Simulation summary

crystal & space group & observed & method & result \\
\hline
γ-FeO2H & Cmcm, No. 63 & refractive index 2.2 (lepidocrocite (γ), at 589 nm, single value), size of the birefringence 0.57 (lepidocrocite, at 589 nm) & r2SCAN+U shifted to the HSE06 gap & refractive index n (λ → ∞) 2.12; optical dielectric constant 4.48; index of refraction at 589 nm 2.22; long-wavelength birefringence 0.271; Δn at 589 nm 0.344; Abbe value 14 \\
CaMg3Al2 & C2/m, No. 12 & - & DFT-r2SCAN & (ρλ)_max (worst transport axis) 28.6 ×10⁻¹⁶ Ω m² \\
Mn2InGaO6 & R3 & - & r2SCAN+U & calculated minimum direct band gap 0.99 eV \\
CsCaAlF6 & Imma, No. 74 & - & DFT-HSE06 & calculated minimum direct band gap 9.26 eV; calculated fundamental gap including spin–orbit effects 9.14 eV \\
TiFe4Ni15 & P4/mmm & - & DFT-r2SCAN & (ρλ)_max (worst transport axis) 26.0 ×10⁻¹⁶ Ω m²; spin polarisation of the current 52 % \\
Tl2Cu3PdF12 & C2, No. 5 & - & r2SCAN shifted to the HSE06 gap & refractive index n_b at 589 nm 1.84; n(589 nm) at 6° from the a axis 1.86; refractive index at 589 nm approximately along c* 2.05 \\
Mg5Ni2Ga12 & Cmmm, No. 65 & - & DFT-r2SCAN & ΔE_f -0.16 eV/atom \\
ordered CoGa0.75Al0.25 & P4/mmm, No. 123 & - & DFT-r2SCAN & free-carrier plasma energy without interband screening 4.38 eV; smallest eigenvalue of the unscreened plasma frequency tensor 3.20 eV; fraction of incident sunlight absorbed by an opaque specimen 48 %; VLT (10 nm film) 31 %; average interband ε₂ between 800 and 2500 nm 22 \\
EuSnP & P4/nmm, No. 129 & - & r2SCAN+rVV10 & density of states at the Fermi energy 0.58 per eV per atom \\
Sc2AgAl & P4/mmm, No. 123 & - & DFT-r2SCAN & stiffness coefficient c11 115 GPa; stiffness coefficient c12 57.4 GPa; stiffness coefficient c13 77.3 GPa; stiffness coefficient c33 109 GPa; stiffness coefficient c44 68.9 GPa; stiffness coefficient c66 61.6 GPa \\
C17H15NO & P-1, No. 2 & - & r2SCAN+rVV10 & hole effective mass m_h* at 13° from the b* axis 7.1 m0; hole eff. mass (26° from bc-plane normal) 18 m0; m_h* at 7° from [101] 25 m0 \\
Ni5AsSe2 & I4/mmm & - & r2SCAN+rVV10 & hyperbolic window width 0.00 eV; average interband ε₂ between 800 and 2500 nm 27 \\